| Crystal | Space group | System | Functional | Result |
|---|---|---|---|---|
| tetragonal IrNi6Cu | P4/mmm | - | DFT (PBEsol) | net magnetic moment μ 0.35 μB per atom |
| trigonal RbCdInCl6 | P312 | - | DFT (PBEsol) | lattice parameter a 6.679 Å; lattice parameter c 7.211 Å; ρ_calc 3.132 g/cm^3; mean nearest-neighbour (NN) spacing 2.621 Å |
| tetragonal Mo3Cr5 | P4/mmm | - | LDA (VWN) | N(E) within ~0.2 eV of E_F 0.694 states/eV per atom |
| hexagonal Zr6IrBiSb | P-62m | - | DFT (PBEsol) | N(E) within ~0.4 eV of E_F 0.809 states/eV per atom; ΔE vs. P-6 order 0.757 meV atom⁻¹ |
| monoclinic TlCuTiSe3 | P21/m | fixed TlCuTiTe3 cell | DFT (PBEsol) | calculated E_g 0.27 eV |
| L21 TiFe2Si | - | - | PET-OMat-S (machine-learned potential) | V/N 11.5 Å^3/atom |
| rhombohedral GaIn3AlN5 | R3m | -1.5% [11-20] uniaxial strain | HSE06 hybrid DFT | calculated E_g 1.10 eV |
| TiZnSn | P63/mmc | - | HSE12s | N(E) within ~0.2 eV of E_F 0.524 states/eV per atom; spin polarization around the Fermi energy 30.27 %; largest on-site spin moment 1.383 Bohr magnetons |